First-principles data

NbRuCu (I4mm), (110) surface, 4.6 Å thick layer by PBEsol+DMFT → calculated bandgap 0.00 eV
FePt₆Cu (P4/mmm) by r2SCAN → a 3.886 Å, lattice parameter c 7.702 Å
A-type yttria (P3̄m1), (101̄1) surface, 5.5 Å thick layer by HISS → calculated direct gap Eg,dir 3.066 eV [measured: bulk Y2O3 (Ia-3): band gap 5.6 eV (approximate)]
ordered CaCuAs₀.₅Sb₀.₅ (P6̄m2) by r2SCAN → a 4.305 Å, lattice parameter c 8.093 Å, density 5.164 g/cc, average nearest-neighbor distance ⟨dNN⟩ 2.708 Å, closest atom–atom distance 2.485 Å
La₂Pt₄NiGa₃ (P4̄m2) by PBEsol → N(E) within ~0.4 eV of EF 0.619 states/eV per atom
HgZn3Se2Te2 (R3m), Cd substituting for Zn (site 2 of 3), 1 in 12 by r²SCAN+rVV10 (remark: doubtful: it includes the strain energy of another functional's geometry) → substitutional energy -0.02 eV
gallium tantalate (Pnc2), neutral Ta vacancy, supercell of 24 atoms by PBEsol → cell spin magnetic moment 5 μB, maximum spin magnetic moment on a single atom 0.888 μB
ScSbO₄ (I4₁md), Sn substitutional on Sb, substitution level 1/4 by AM05 (remark: doubtful: the moment doesn't fit the electron count, so bands are partly filled on this k-mesh) → cell spin magnetic moment 0.574 μB, maximum spin magnetic moment on a single atom 0.108 μB
YZrB₄ (P6/mmm), (112̄0) surface, 6.4 Å thick layer by HSE06 → calculated bandgap 0.00 eV
Sc5Sn2Sb (I4/mcm), neutral Sc vacancy (11-fold site), 32-atom cell by HSE06 (remark: doubtful: the average over energy may be far from the value at the Fermi level itself, and can even change the other way) → N(E) within ~0.4 eV of EF 0.752 states/eV per atom
ordered Ba₀.₇₅Ca₀.₂₅ (P6̄m2), (112̄0) surface, 4.2 Å thick layer by HSE06 (remark: doubtful: a label or description may not fit the structure that was computed) → N(E) within ~0.2 eV of EF 1.281 states/eV per atom
Sr₅Ag₂In (Fmmm), Na substitutional on Sr (9-fold site), substitution level 1/20 by r²SCAN+SOC → N(E) within ~0.4 eV of EF 0.681 states/eV per atom